First-principles data

With HSE06 hybrid DFT, we obtain for Tl2PbGe2Te4 (C2/m) a theoretical band gap of 0.7 eV.